Calculated properties

| Formula | System | Theory | Remark | Result |
|---|---|---|---|---|
| monoclinic HfO2 | silicon dopant on a hafnium site, neutral, Si relaxed off-center, defect concentration 1 × 10²⁰ cm⁻³, directionally averaged | r2SCAN + T-matrix and Boltzmann transport | this method missed its lab check; the host's anharmonic force constants fit less well than usual | lattice thermal conductivity at 300 K with a boundary scattering length of 20 nm 4.37 W m⁻¹ K⁻¹; lattice thermal conductivity at 300 K with a boundary scattering length of 100 nm 6.30 W m⁻¹ K⁻¹; lattice thermal conductivity at 300 K with a boundary scattering length of 1000 nm 8.57 W m⁻¹ K⁻¹ |
| amorphous Ga2O3 | O atom (bonded to 3 Ga; 2.69 Å from the defect) at an O vacancy holding two H (charge +2; as one H on metal and a hydroxyl; the missing O was bonded to 3 Ga; nearest metals Ga at 1.8 Å, Ga at 1.9 Å, Ga at 2.2 Å, Ga at 2.8 Å and Ga at 2.9 Å) | r2SCAN | not checked against measurements; a learned potential made the glass; without the cell's charged background, about 0.2 eV higher per unit of positive charge; with the core hole its sign may differ | O 1s binding energy shift without final-state effects, relative to the O average in the defect-free film 0.68 eV; defect-induced initial-state shift in the O 1s binding energy of the same atom 0.63 eV |